| compound | space group | case | functional | remark | result |
|---|---|---|---|---|---|
| 4H-SiC(000-1), with one H on each top C atom, after replacing 12.2 H per nm² by Br | - | reaction H(surface) + 1/2 Br2(g) → Br(surface) + 1/2 H2(g), 0.98 nm² cell | rev-vdW-DF2//r2SCAN+rVV10 | r2SCAN+rVV10 missed its lab check on metals; a rebuilt layer, which a real surface needn't reach; on the hexagonally stacked one of this polytype's two terraces | mean reaction energy (from zero up to this coverage) 0.79 eV |
| amorphous In-Ga-Zn oxide (In:Ga:Zn = 1:4:1) | - | O atom (bonded to 1 In, 2 Ga and 1 Zn; 2.44 Å from the defect) at interstitial H (charge -1; as a hydroxyl; nearest metals In at 2.4 Å, Ga at 2.5 Å, Ga at 2.7 Å, In at 2.8 Å and In at 2.8 Å) | r2SCAN | not checked against measurements; a learned potential made the glass; metals trap two of the electrons, and in HSE06 such forms are almost never as stable as charge +1; includes a lasting rearrangement of the glass; without the cell's charged background, about 0.2 eV higher per unit of positive charge; with the core hole its sign may differ | initial-state O 1s binding-energy shift (relative to its element's mean in the defect-free film) 0.18 eV; initial-state O 1s binding-energy shift (relative to the same atom without the defect) -0.16 eV |
| interfacial diffusion of C along the N-terminated Cu(111)–TiN(111) coincidence boundary | - | 4:3 surface unit cells, twist angle 30°, in-plane strain in TiN of -2.4% and -2.4% | RPBE | the same calculation in r2SCAN missed its lab check; an idealized interface | energy of the substitutional C above the most stable state of C there 0.00 eV; energy of the interstitial C above the most stable state of C there 0.18 eV |
| uncoated beta-Ga2O3(010) | - | ordered monolayer of the phosphonic acid C10H6F17O3P (R-PO(OH)2 → RPO3H* + H*, R = 1H,1H,2H,2H-perfluorodecyl, H* on a surface anion), molecular coverage 1.46 nm⁻², 1 per periodic cell | rev-vdW-DF2 | this kind of calculation missed its lab check; protons moved, so the layer isn't quite the equation's product | monolayer thickness (from the uncoated surface's top atom to the molecules', not counting H) 8.3 Å |
| the reaction Ti(N(CH3)2)3(Cp)* + H* → Ti(N(CH3)2)2(Cp)* + HN(CH3)2* on Si-terminated TiSi(210) (axes b < c < a) | - | - | RPBE//rev-vdW-DF2 | this method puts whole depositions too far uphill | reaction energy (each species adsorbed separately) -0.98 eV |
| bare β-Si3N4(0001) | - | C atom (bonded to 3 H and C; 2.3 Å above the adsorbate-free surface's top heavy atom) of intact adsorbed SiH2(NHtBu)2, coverage 0.67 per nm² | PBEsol ΔSCF on r2SCAN+rVV10 geometries | its lab check passed, but had no case like this; the surface is metastable, as it has a lower form; partly dissociated, with a bond stretched by over 18%; at best metastable, as a reacted form is lower | core-level C 1s binding energy (from the vacuum level of the adsorbate-free surface, calibrated to one measured line) 289.66 eV |
| gaseous CoCp(CO)(OH2) | - | name: aqua(carbonyl)(cyclopentadienyl)cobalt | ωB97M-V without VV10//ωB97X-D3(BJ) | not checked against measurements; a ground state's spin is unsure | mean static electronic polarizability 15.8 Å³ |
| gaseous MoO2(N(SiH3)2)(acac) | - | acac: acetylacetonate | ωB97X-D3(BJ) | - | dipole moment 6.60 D |
| p(2×1)-O/Mo(110) (0.5 ML, threefold hollow) | - | N atom (in C9H24HfN3; bonded to 2 C and Hf; one of 2 alike) of reacted Hf(NEtMe)4 (split into C9H24HfN3 (on Mo and O) and C3H8N (on Mo)), adsorption density 0.55 nm⁻² | PBEsol ΔSCF on r2SCAN+rVV10 geometries | its lab check passed, but had no case like this; other products may be lower | core-level N 1s binding energy (from the Fermi level, calibrated to one measured line) 397.95 eV |
| InAl3P4 | P-43m | Rh on Al's site, an ordered alloy | r2SCAN | - | Bader charge of the Rh atom (defect charge +2) 0.03 e; Bader charge of the Rh atom (defect charge +1) 0.05 e |
| GaAs | F-43m | Mn_Ga at the Ga core of the Frank partial bounding an intrinsic stacking fault, b = 1/3⟨111⟩, line direction ⟨110⟩, stacking fault on (111), lowest-energy core structure found, one defect per 16.0 Å of dislocation line | r2SCAN | this method missed its lab check in Si; includes the potential of a charged line, which depends on the cell | binding energy to the dislocation (positive if they attract, Fermi level 0.09 eV above the valence band) 0.69 eV; binding energy to the dislocation (positive if they attract, Fermi level 0.85 eV above the valence band) 0.54 eV |
| the reaction (EtCp)* → cyclo[C(CH2CH2)CHCHCHCH]* + H* on Ir(100) | - | - | RPBE//rev-vdW-DF2 | - | activation barrier from the adsorbed reactant 0.78 eV |